First-principles data

Task: estimate the DFT-r2SCAN result for Ba₅Si₂N₆ (No. 19).
Answer: mean atoms-in-molecules (AIM) basin volume for Ba 25.4 Å3, mean atoms-in-molecules (AIM) basin volume for Si 3.7 Å3 and mean atoms-in-molecules (AIM) basin volume for N 18.4 Å3

Q: What does DFT-r2SCAN give for AlAu₃Mg₂ (No. 65)?
A: The volume per atom is 17.0 Å3/atom.

Task: estimate the DFT-r2SCAN result for Ni₄Mg₈Ca (No. 139).
Answer: energy width ΔE of the hyperbolic window 0.00 eV and ⟨ε_2^inter⟩ (800–2500 nm) 33

Task: estimate the DFT-r2SCAN result for Au₂RhMn (No. 123).
Answer: L* value 82, CIELAB a* (+ red, − green) -3, CIELAB yellow-blue coordinate b* 2 and CIELAB chroma C* 4

Q: What does r²SCAN shifted to the HSE06 gap give for AuNdO₃ (No. 57)?
A: The refractive index for 589 nm light polarised parallel to the a-axis is 2.16, the index of refraction for b-polarized light (589 nm) is 2.29 and the c-axis refractive index at 589 nm is 2.50.

Q: What does DFT-r2SCAN give for Nb₂Sc₂C₃ (No. 12)?
A: The ε′(633 nm) is 3.3 and the Im(ε) at 633 nm is 11.

Q: What does r²SCAN+rVV10 give for C3H7FeN2O2S (P-1)?
A: The mean atoms-in-molecules (AIM) basin volume for Fe is 11.3 Å3, the mean atoms-in-molecules (AIM) basin volume for C is 8.9 Å3, the mean atoms-in-molecules (AIM) basin volume for O is 17.2 Å3, the mean atoms-in-molecules (AIM) basin volume for N is 12.6 Å3, the mean atoms-in-molecules (AIM) basin volume for H is 6.7 Å3 and the mean atoms-in-molecules (AIM) basin volume for S is 23.5 Å3.

Q: What does DFT-r2SCAN give for Ga₂MgCa (No. 123)?
A: The absorptive part of the interband relative permittivity at 3 eV is 12 and the absorptive part of the interband relative permittivity at 5 eV is 4.9.

Task: estimate the DFT-r2SCAN result for GaTi₆C₄ (No. 63).
Answer: ⟨ε_2^inter⟩ (800–2500 nm) 24

Task: estimate the DFT-r2SCAN result for CuHfBaAs₃ (No. 63).
Answer: L* value 66, CIELAB a* (+ red, − green) 3, CIELAB yellow-blue coordinate b* -2 and CIELAB chroma C* 4

Q: What does DFT-r2SCAN give for Ni₃CoGe₄ (No. 6)?
A: The elastic stiffness C11 is 248 GPa, the elastic stiffness C12 is 158 GPa, the elastic stiffness C13 is 106 GPa, the elastic stiffness C22 is 196 GPa, the elastic stiffness C23 is 117 GPa and the elastic stiffness C33 is 220 GPa.

Task: estimate the DFT-r2SCAN result for CuPt₈Ba₃ (No. 160).
Answer: ε′(633 nm) -1.4 and Im(ε) at 633 nm 23